r2SCAN meta-GGA predicts that As4 Ca1 Fe6 (P-6m2) has a nearest-neighbour bond length d(Fe–As) of 2.42 Å, a shortest Fe–Fe bond length of 2.48 Å and a nearest-neighbour bond length d(Ca–As) of 2.93 Å.

r2SCAN meta-GGA predicts that Cr5 Ga1 Ir6 (Immm) has a nearest-neighbour bond length d(Cr–Ir) of 2.56 Å and a nearest-neighbour bond length d(Ir–Ga) of 2.58 Å.

r²SCAN+U gives Ba6 Np1 O8 (Fm-3m) a nearest-neighbour bond length d(Np–O) of 2.28 Å and a nearest-neighbour bond length d(Ba–O) of 2.73 Å.

r2SCAN meta-GGA gives Ca2 Cu3 Pd1 Sn4 (P-4m2) a nearest-neighbour bond length d(Cu–Sn) of 2.53 Å, a nearest-neighbour bond length d(Pd–Sn) of 2.63 Å and a nearest-neighbour bond length d(Ca–Sn) of 3.38 Å.

r2SCAN meta-GGA gives Ca3 Cu2 Mn2 Sb4 (P-3m1) a nearest-neighbour bond length d(Cu–Sb) of 2.58 Å, a nearest-neighbour bond length d(Mn–Sb) of 2.72 Å and a nearest-neighbour bond length d(Ca–Sb) of 3.21 Å.

r2SCAN meta-GGA predicts that Y2Ir3Ge (R-3m) has a nearest-neighbour bond length d(Ir–Ge) of 2.56 Å and a nearest-neighbour bond length d(Y–Ir) of 2.96 Å.

r2SCAN meta-GGA predicts that CaPd (Pnma) has a shortest Pd–Pd bond length of 2.75 Å and a nearest-neighbour bond length d(Ca–Pd) of 3.02 Å.

r²SCAN+U predicts that Fe1 Gd1 O4 (I4$_{1}$/amd) has a nearest-neighbour bond length d(Fe–O) of 1.71 Å and a nearest-neighbour bond length d(Gd–O) of 2.36 Å.

r2SCAN meta-GGA gives In3 Ni2 Y2 (C2/m) a nearest-neighbour bond length d(Ni–In) of 2.64 Å and a nearest-neighbour bond length d(Y–Ni) of 2.97 Å.

r2SCAN meta-GGA predicts that Ir4 Pt5 Rh4 (I4/m) has a shortest Ir–Ir bond length of 2.68 Å, a shortest Rh–Rh bond length of 2.68 Å, a nearest-neighbour bond length d(Rh–Pt) of 2.69 Å and a shortest Pt–Pt bond length of 2.75 Å.

r2SCAN meta-GGA gives Cr4 N1 (I4$_{1}$md) a nearest-neighbour bond length d(Cr–N) of 1.92 Å.

r2SCAN meta-GGA predicts that Cs3 F8 Re1 (P6$_{3}$mc) has a nearest-neighbour bond length d(Re–F) of 1.94 Å and a nearest-neighbour bond length d(Cs–F) of 2.99 Å.